formula  space group  method  remark  formation energy [eV atom⁻¹]  experimental value
L12 SnNi3  -  r2SCAN+rVV10  -  -0.16  SnNi3 (LT, P63/mmc): formation enthalpy -99.6 kJ/mol (298 K, nominal composition Ni0.74Sn0.26, tin solution calorimetry)
AuTi2C  R-3m  SOGGA  -  -0.69  -
Cs2AgRhF6  Fm-3m  r²SCAN  -  -2.28  -
Ga3P2As  C2/m  PET-OMAD-S (machine-learned potential)  -  -0.24  -
Nb2Li2Se3Te  P3m1  RPA@r2SCAN  -  -1.12  -
Li2BaCaSbAs  C2/m  LDA  doubtful: it includes the strain energy of another functional's geometry  -1.02  -
GaInB2As4  Amm2  mBEEF  -  0.03  -
In3BAsSb3  Pm  LDA  -  0.19  -
Cu2ZnCl4  P-42m  LDA  -  -0.84  -
AlPdBaSi2  I4mm  rev-vdW-DF2  -  -0.47  -
CuSrLiCl5F  P1  r²SCAN  -  -1.81  -
ordered VGe0.25Sn0.75  P-43m  r²SCAN  not the ground state  1.09  -
MnMgO2  P4/mmm  LDA  not the ground state  -2.10  -
Ag2Ru4WTa  C2/m  r²SCAN  -  0.25  -
NiAl3Ba2Ge4  C222  PET-OMat-S (machine-learned potential)  -  -0.40  -
Ti2Mo2Cu  I4/mmm  HSE  doubtful: it includes the strain energy of another functional's geometry  -0.08  -